TiTaW$_2$N$_4$ (P2/m), pressure: 2.5 GPa
functional: r2SCAN
computed band gap: 0.0 eV

SbTaO$_4$ (Cmmm)
functional: PBE
computed band gap: 1.0 eV
lab value: SbTaO4 (phase not stated): band gap = 3.7 eV (powder)

Ga2AlP2As (P3m1), at 4 GPa
functional: PBEsol
computed band gap: 1.3 eV

AlMoCo$_6$ (P-6m2), +0.8% biaxial strain parallel to (11-20)
functional: PBE
computed band gap: 0.0 eV

CuIn$_3$As$_2$Se$_2$ (P-4m2), -1.5% strain applied along the [110] axis
functional: r2SCAN
computed band gap: 0.0 eV

In4HfGeSi2O14 (Cm)
functional: r2SCAN
computed band gap: 3.1 eV

GeSiS$_2$Se$_2$ (C2), C2 ordering, 67% unlike pairs
functional: HSE06
computed band gap: 2.5 eV

ordered MoS$_{0.5}$Se$_{1.5}$ (P3m1)
functional: r2SCAN
computed band gap: 0.8 eV